First-principles data

A (110) slab of cerium mercury oxide Ce3HgO [Pm-3m] was studied in r2SCAN+rVV10, where its surface energy σ equals 1.21 J m-2.
A (11-26) slab of Ac3Rh2 intermetallic [R-3c] was studied in r2SCAN, where its surface energy σ equals 0.83 J m-2.
A (151) slab of hafnium gallium germanide HfGaGe [Cmcm] was studied in r2SCAN, where its surface energy σ equals 1.32 J m-2.
Within r2SCAN, the (010) surface of Sc5Si4 [Pnma] is found to have a surface energy σ of 1.32 J m-2.
Within r2SCAN, the (001) surface of Ag2HgGeTe2S2 [C2] is found to have a surface energy σ of 0.26 J m-2.
Within r2SCAN+rVV10, a (001) slab of AgIn2SbTe2 [I-4m2] is found to have a surface energy σ of 0.30 J m-2.
Within PBEsol, the (11-26) surface of Ba2Pb(AsO4)2 [R-3m] is found to have a surface energy σ of 0.53 J m-2.
A (11-1) slab of zirconium tin oxide ZrSnO4 [P2/c] was studied in r2SCAN, where its surface energy σ equals 1.35 J m-2.
Within r2SCAN+rVV10, a (10-11) slab of Sc3Tc intermetallic [P63/mmc] (remark: perhaps lowered by a distortion) is found to have a surface energy σ of 1.38 J m-2.
A (010) slab of ruthenium iridium arsenide RuIr8As23 [Pm] was studied in r2SCAN (remark: may be polar), where its surface energy σ equals 1.15 J m-2.
Within r2SCAN+U, a (110) slab of SrLaNiTaO6 [Cm] is found to have a surface energy σ of 1.28 J m-2.
Within r2SCAN, a (310) slab of La16Si11Sb [P-4] is found to have a surface energy σ of 0.99 J m-2.